* hydroxylated monoclinic HfO2(-111), with 2.3 terminal OH and 2.3 bridging OH per nm², surface Hf atom (bonded to 6 O, and to I of the adsorbate; 1.6 Å below the adsorbate-free surface's top heavy atom) beside intact adsorbed EtI, coverage 0.76 per nm²: PBEsol ΔSCF on r²SCAN+rVV10 geometries (remark: its lab check passed, but had no case like this; less sure for a transition metal in a compound) hafnium 4f7/2 core-electron binding energy shift (ΔCEBE) from the same level in the substrate 0.20 eV
* low-cristobalite SiO2 (101) facet terminated by single silanols at 4.9/nm², Hf atom (in C2H7HfO2S; bonded to 2 O and S, and to 2 O of the surface) of the adsorbed product of the step O-Hf(OMe)3* + H2S → O-Hf(OMe)2(SH)* + MeOH (earlier: Hf(OMe)4 monomer binds at O-H and loses OMe as MeOH), coverage 0.61 per nm²: PBEsol ΔSCF on r²SCAN+rVV10 geometries (remark: not checked against measurements; the product may have lower forms; less sure for a transition metal in a compound) core-level Hf 4f7/2 binding-energy shift (relative to Hf bonded to 4 O in gaseous Hf(OMe)4) 0.64 eV